First-principles data

With DFT (PBEsol), we obtain for ScIn3S6 (R3) a hydrogenic acceptor binding energy of 34.87 meV, an a_B* of a hydrogen-like acceptor of 9.6 Å and a static dielectric constant for point-charge screening of 21.3.

Calculations on a (211)-oriented chalcopyrite AgAlTe2 surface with r2SCAN+rVV10 yield a γ_surf of 0.54 J/m².

With r2SCAN meta-GGA, we obtain for Mo2FeAl3 (R-3m) a mean formation energy of a set of vacancies of 1.81 eV.

With r2SCAN meta-GGA, we obtain for a (001)-oriented Ba3GeI2 surface (C2/m) a γ_surf of 0.28 J/m².

Calculations on Ag4Zn4Sn3O12 (R3m) with HSE06 hybrid DFT yield a ΔH_f of -1.16 eV/atom.

With r2SCAN meta-GGA, we obtain for TiPdPt2 (P4/mmm) a computed band gap of 0.00 eV.

Calculations on Cs2Mg2PtTiSb2O12 (P2) with HSE06 hybrid DFT yield a computed band gap of 3.63 eV.

With r2SCAN+rVV10, we obtain for a (100)-oriented BaThO3 surface (Pnma) a γ_surf of 1.15 J/m².

With r2SCAN+D4, we obtain for Y2Te3 (R-3m) a magnetization M of 0.00 μ_B/atom.

Calculations on BiSbSe2S (C2/m) with r2SCAN+D4 (remark: with spin-orbit coupling) yield a decomposition energy ΔE_d (compound minus competing phases) of 39 meV per atom.

Calculations on Hf3C2P2 (P-3m1) with r2SCAN meta-GGA yield a magnetization M of 0.00 μ_B/atom.

With r2SCAN meta-GGA, we obtain for the (111) surface of NaAgTa2O6 (C2/m) a γ_surf of 0.72 J/m².

With r2SCAN meta-GGA, we obtain for Nd2ThPt2 (Pnnm) (remark: 4f moments left out) a magnetization M of 0.10 μ_B/atom.

Calculations on orthorhombic BaCeO3 (Pnma) with r2SCAN meta-GGA yield a density ρ of 6.30 g/cc, a decomposition energy ΔE_d (compound minus competing phases) of -39 meV per atom and a cohesive energy of the solid of 6.33 eV/atom. In experiments on it, the density is 6.355 g/cm³ (perovskite type, X-ray cell volume).

With the study of a defect (r2SCAN+rVV10, against HSE06's band edges), we obtain for a germanium atom occupying an arsenic lattice site (Ge_As) in WAs2S2 (Pc) an E_f(defect) at E_F = (E_V + E_C)/2 for the most favorable chemical potentials of 0.82 eV.

With r2SCAN+rVV10, we obtain for a (120)-oriented LiBaMgAlSiN4 surface (P42) (remark: may be polar) a γ_surf of 1.27 J/m².